Computed values

BaNi2P2O8 (R-3), Si substituting for P, 1 in 8 by DFT-PBEsol (remark: not the ground state; doubtful: the moment doesn't fit the electron count, so bands are partly filled on this k-mesh) -> net magnetic moment of the simulation cell (spin only) 16.64 μB, maximum local spin moment 1.603 μB
cubic barium zirconium oxide (Pm-3m), Sc<sub>Ba</sub>, 1 in 8 by DFT (r2SCAN) (remark: doubtful) -> net magnetic moment of the simulation cell (spin only) 0.956 μB